amorphous In-Ga-O with In:Ga = 1:2, Ga atom (bonded to 5 O; to 4 O without the defect; 3.46 Å from the defect) at interstitial H (charge +1; as a hydroxyl; nearest metals Ga at 2.3 Å, Ga at 2.7 Å, In at 2.7 Å, Ga at 2.8 Å and Ga at 2.9 Å) by HSE06 on r²SCAN geometries (remark: such values missed their lab check; a learned potential made the glass; includes a lasting rearrangement of the glass) => quadrupole coupling C_Q of ⁷¹Ga -12.1 MHz
a-Ga2O3, Ga atom (bonded to 4 O at 1.84 to 1.91 Å), defect-free, quenched sample 7 by r²SCAN with semicore states (remark: such values missed their lab check; a learned potential made the glass) => quadrupole coupling C_Q of ⁷¹Ga 19.6 MHz
a-InGaZnO (In:Ga:Zn = 2:1:2), Ga atom (bonded to 5 O; 3.85 Å from the defect) at an O vacancy (charge +2; the missing O was bonded to 2 In and 1 Zn; nearest metals In at 2.3 Å, Zn at 2.6 Å, Zn at 2.8 Å, In at 2.9 Å and Zn at 3.2 Å) by LAK on r²SCAN geometries (remark: such values missed their lab check; a learned potential made the glass) => quadrupole coupling C_Q of ⁷¹Ga -18.7 MHz
amorphous Ga-Zn oxide (Ga:Zn = 5:1), Ga atom (neighbours O at 1.84, 1.84, 1.87 and 1.87 Å; nearest metal Ga at 2.92 Å; 2.0 Å from the defect) at an O vacancy (charge +2; the missing O was bonded to 3 Ga; nearest metals Ga at 1.8 Å, Ga at 2.0 Å, Ga at 2.4 Å, Ga at 3.2 Å and Ga at 3.2 Å) by LAK on r²SCAN geometries (remark: such values missed their lab check; a learned potential made the glass) => quadrupole coupling C_Q of ⁷¹Ga 27.4 MHz, field-gradient asymmetry η 0.27
amorphous Ga-Zn oxide (Ga:Zn = 1:1), Ga atom (bonded to 4 O; 2.52 Å from the defect) at interstitial H (charge -1; as H on metal; nearest metals Ga at 1.6 Å, Zn at 2.2 Å, Ga at 2.5 Å, Zn at 2.9 Å and Zn at 3.0 Å) by HSE06 on r²SCAN geometries (remark: such values missed their lab check; a learned potential made the glass; usually not the lowest form at this charge) => quadrupole coupling C_Q of ⁷¹Ga 23.3 MHz
amorphous Ga-Zn-O with Ga:Zn = 1:2, Ga atom (bonded to 4 O; 3.89 Å from the defect) at interstitial H (charge +1; as a hydroxyl; nearest metals Ga at 2.3 Å, Zn at 2.4 Å, Ga at 2.4 Å, Ga at 2.6 Å and Zn at 2.7 Å) by r²SCAN (remark: such values missed their lab check; a learned potential made the glass) => quadrupole coupling C_Q of ⁷¹Ga 15.2 MHz, field-gradient asymmetry η 0.26
a-InGaZnO (In:Ga:Zn = 1:3:6), Ga atom (bonded to 4 O; to 5 O without the defect; 3.35 Å from the defect) at interstitial H (charge -1; as H on metal; nearest metals Zn at 1.7 Å, Zn at 1.7 Å, Ga at 2.9 Å, Zn at 3.1 Å and Ga at 3.4 Å) by LAK on r²SCAN geometries (remark: such values missed their lab check; a learned potential made the glass; usually not the lowest form at this charge; the sign means little, as η is near 1) => quadrupole coupling C_Q of ⁷¹Ga -27.9 MHz
amorphous In-Ga-O with In:Ga = 1:5, Ga atom (bonded to 4 O at 1.82 to 1.90 Å) (the 2nd highest in coupling of 3 such), defect-free, quenched sample 8 by r²SCAN with semicore states (remark: such values missed their lab check; a learned potential made the glass) => quadrupole coupling C_Q of ⁷¹Ga 21.6 MHz
a-InGaZnO (In:Ga:Zn = 4:1:1), Ga atom (bonded to 5 O; 3.77 Å from the defect) at an O vacancy with one H 3.7 Å away (charge -1; as H on metal; the missing O was bonded to 4 In; the metals nearest to the vacant site are Ga at 1.7 Å, In at 1.7 Å, In at 1.8 Å, In at 3.2 Å and Zn at 3.6 Å) by LAK on r²SCAN geometries (remark: such values missed their lab check; a learned potential made the glass; it may ionize in a larger cell; metals trap two of the electrons, and in HSE06 such forms are almost never as stable as charge +1) => quadrupole coupling C_Q of ⁷¹Ga -15.1 MHz
a-InGaZnO (In:Ga:Zn = 2:1:1), Ga atom (bonded to 5 O at 1.83 to 2.19 Å), defect-free, quenched sample 8 by LAK on r²SCAN geometries (remark: such values missed their lab check; a learned potential made the glass) => quadrupole coupling C_Q of ⁷¹Ga -20.0 MHz
amorphous Ga-Zn-O with Ga:Zn = 2:1, Ga atom (bonded to 5 O at 1.86 to 1.97 Å), defect-free, quenched sample 6 by r²SCAN with semicore states (remark: such values missed their lab check; a learned potential made the glass) => quadrupole coupling C_Q of ⁷¹Ga -5.1 MHz
a-InGaZnO (In:Ga:Zn = 1:4:1), Ga atom (bonded to 5 O at 1.87 to 2.06 Å), defect-free, quenched sample 5 by LAK on r²SCAN geometries (remark: such values missed their lab check; a learned potential made the glass) => quadrupole coupling C_Q of ⁷¹Ga 20.4 MHz
amorphous In-Ga-Zn oxide (In:Ga:Zn = 1:2:1), Ga atom (bonded to 4 O; 2.64 Å from the defect) at interstitial H (charge -1; as a hydroxyl; nearest metals Zn at 2.3 Å, Zn at 2.4 Å, Ga at 2.6 Å, Zn at 2.8 Å and Ga at 3.1 Å) by r²SCAN (remark: such values missed their lab check; a learned potential made the glass; metals trap two of the electrons, and in HSE06 such forms are almost never as stable as charge +1) => quadrupole coupling C_Q of ⁷¹Ga -17.3 MHz, field-gradient asymmetry η 0.69
a-InGaZnO (In:Ga:Zn = 1:1:2), Ga atom (neighbours O at 1.89, 1.94, 1.99 and 2.00 Å; H at 1.66 Å; nearest metal Zn at 3.14 Å; 1.66 Å from the defect) at an O vacancy with one H 2.2 Å away (charge -1; as H on metal; the missing O was bonded to 2 Ga and 1 Zn; the metals nearest to the vacant site are Ga at 1.6 Å, Zn at 1.7 Å, Ga at 2.7 Å, Zn at 3.1 Å and Zn at 3.2 Å) by HSE06 on r²SCAN geometries (remark: such values missed their lab check; a learned potential made the glass; metals trap two of the electrons, and in HSE06 such forms are almost never as stable as charge +1; includes a lasting rearrangement of the glass) => quadrupole coupling C_Q of ⁷¹Ga -10.3 MHz, field-gradient asymmetry η 0.78
a-InGaZnO (In:Ga:Zn = 3:2:1), Ga atom (bonded to 4 O; 3.04 Å from the defect) at an O vacancy (charge +2; the missing O was bonded to 1 In, 2 Ga and 1 Zn; nearest metals In at 2.3 Å, Ga at 2.3 Å, Ga at 2.4 Å, Zn at 2.9 Å and Ga at 3.0 Å) by LAK on r²SCAN geometries (remark: such values missed their lab check; a learned potential made the glass) => quadrupole coupling C_Q of ⁷¹Ga 8.9 MHz
amorphous In-Ga-O with In:Ga = 1:1, Ga atom (bonded to 4 O at 1.83 to 1.92 Å) (the lower in coupling of 2 such), defect-free, quenched sample 7 by r²SCAN with semicore states (remark: such values missed their lab check; a learned potential made the glass) => quadrupole coupling C_Q of ⁷¹Ga 17.3 MHz